{"compound": "monoclinic ordered AgInTe1.5Se0.5", "space_group": "Pc, #7", "method": "PET-OMat-S (machine-learned potential)", "shear modulus (Hill average) [GPa]": 12.99, "Young's modulus (Hill average) [GPa]": 34.90, "highest zone-centre vibration of the computed cell [cm⁻¹]": 183.0, "energy of mixing from AgInSe2 and AgInTe2 in the Pna21 structure [meV/atom]": 3.148, "Poisson's ratio (Hill average)": 0.343, "longitudinal speed of sound in a polycrystal [km/s]": 3.108}
{"compound": "Ti2MoGe2Si4", "system": "film with its surfaces parallel to the (001) planes, ~13 Å thick, indexed on the ordered crystal's axes, outermost Si replaced by Sn", "method": "HSEsol", "density of states within about 0.2 eV of the Fermi level [states/eV per atom]": 0.237, "spin polarisation near the Fermi level [%]": -2.39, "largest spin moment on one atom [μB]": 1.082}